First-principles data

ThCr2Si2-type Ru₂BaAs₂, Ge_As, 1 in 10 by GGA-PBE => energy of substitution 0.62 eV
MnMgSeTe (space group Pm, #6) by HSE => largest local magnetic moment (spin contribution) 4.455 Bohr magnetons